compound, system, functional, remark, result
lanthanum-doped wurtzite Al0.67Sc0.33N (2.08% of cation sites), "unstressed, disorder represented by a single Al31Sc16LaN48 quasirandom cell", LDA, -, √(C33^D/ρ) 8.42 km/s
gas-phase fragmentation of the SiFCl2I⁻ anion to F⁻ and neutral SiCl2I, -, ωB97M-V//ωB97X-D3(BJ), not checked against measurements, dissociation energy (T = 0 K) 4.23 eV